Simulation summary

With DFT-HSE06, we obtain for In₃SbSe₂ (I4/mmm, #139) (+1.6% [110] uniaxial strain) a computed band gap E_g of 0.00 eV.
With r²SCAN+D3(BJ)-ATM, we obtain for Li₂ZnSiS₄ (I4̄, #82) (remark: doubtful: it includes the strain energy of another functional's geometry) a formation energy from the elements of -1.24 eV per atom.
Calculations on CsRbNaAlH₆ (F4̄3m, #216) ((001) in-plane biaxial strain of +1%, no out-of-plane cell relaxation) with HLE16 yield a relative permittivity ε_r (electronic contribution, averaged over directions) of 2.872, a polarization-averaged long-wavelength refractive index of 1.695 and a birefringence Δn (n_e − n_o) of -0.002.
With DFT-HSE06, we obtain for RaO (P63/mmc) a computed band gap E_g of 3.33 eV.
With DFT (LDA), we obtain for Pb₃CdSSe₃ (Imm2, #44) (remark: doubtful: it includes the strain energy of another functional's geometry) a formation energy from the elements of -0.47 eV per atom.
With HSE06+BSE, we obtain for CaH₄S₂Br₂ (C2/m, #12) a binding energy of the first direct exciton of 1.993 eV, an energy of the first bright exciton of 4.629 eV and a 589 nm refractive index with excitonic contributions included of 1.864.
Calculations on ScTiRuFe (F4̄3m, #216) (using the ScZrRuFe cell parameters) with DFT-PBEsol yield a net spin moment of 0.09 μB/atom.
With AK13, we obtain for Ba3Hf2ZrO9 (Cmmm) a CBM effective mass of 0.61 m_e.
Calculations on Hf3ZrCN3 (Pmm2) with DFT-r2SCAN yield an atomic volume of 11.9 Å^3/atom.
Calculations on SrPbWO₆ (P312, #149) with DFT-PBEsol yield a lowest zone-center optical phonon frequency (negative if imaginary) of 16.50 cm^-1, a relative permittivity ε_r (electronic contribution, averaged over directions) of 5.206 and a polarization-averaged long-wavelength refractive index of 2.282.
Calculations on Cu2MoBr6 (R-3) (+2.4% biaxial strain in the (0001) plane) with PBEsol+SOC yield a net spin moment of 0.22 μB/atom.
Calculations on paramontroseite VO2 (Pnma) (+2.4% biaxial strain in the (010) plane) with PBEsol+U yield a net spin moment of 0.33 μB/atom.
Calculations on V₂Pd₃ (I4/mmm, #139) with BEEF-vdW yield an elastic constant C33 of 255.0 GPa, an elastic constant C44 of 96.11 GPa, a ν_VRH of 0.309, a v_L (polycrystal) of 5.325 km/s, an isotropic aggregate V_S of 2.799 km/s and a Debye temperature from elastic constants of 380.9 K.
Calculations on NiTeSe (P3m1, #156) with PET-OMAD-S (machine-learned potential) yield an atomic volume of 19.5 Å^3/atom.
Calculations on Zr₅C₂N₃ (P6̄m2, #187) with optB86b-vdW yield a formation energy from the elements of -1.07 eV per atom.
With HSE03, we obtain for Cr₃MnSn₂ (P4mm, #99) a density of states N(E) averaged over approximately E_F ± 0.2 eV of 0.696 states/eV per atom, a G_H of 89.48 GPa, a VRH Young's modulus of 232.7 GPa, an elastic constant C11 of 338.3 GPa, an elastic constant C12 of 103.7 GPa and an elastic constant C13 of 139.0 GPa.
With DFT-PBEsol, we obtain for SiGe₇ (I4̄2m, #121) a formation energy from the elements of 0.00 eV per atom.
Calculations on BaCuZn₂ (R3̄m, #166) with DFT-PBEsol yield a density of states N(E) averaged over approximately E_F ± 0.2 eV of 0.666 states/eV per atom, an average electron speed at the Fermi level of 5.053 10⁵ m/s, a G_H of 16.32 GPa, a VRH Young's modulus of 43.96 GPa, an elastic constant C11 of 104.9 GPa and an elastic constant C12 of 38.76 GPa.
Calculations on Rb2K2BeAs2 (R-3m) with PBE0 yield an elastic constant C44 of 2.50 GPa, a ν_VRH of 0.338, a v_L (polycrystal) of 3.007 km/s, an isotropic aggregate V_S of 1.488 km/s and a Debye temperature from elastic constants of 149.4 K.
With DFT-PBEsol, we obtain for Sr₃HfTi₂Pt₆ (Cmmm, #65) a formation energy from the elements of -0.80 eV per atom.
Calculations on Sc2GaN3 (C2/c) (on the lattice of Sc2InN3) with LAK yield a computed lowest direct band-gap energy E_dir of 2.102 eV.
In experiments on unstrained WS2 (3R, R3m), the smallest direct gap is 2.06 eV (77 K, A exciton transition energy, exciton binding not added). Calculations on 3R-tungsten disulphide (R3m, #160) (+3.6% [112̄0] uniaxial strain) with DSH yield a computed lowest direct band-gap energy E_dir of 2.157 eV.
With SCAN, we obtain for VPd₆In (P4/mmm, #123) a computed band gap E_g of 0.00 eV.
With r²SCAN+rVV10, we obtain for NbVN (P31m, #157) an atomic volume of 11.9 Å^3/atom.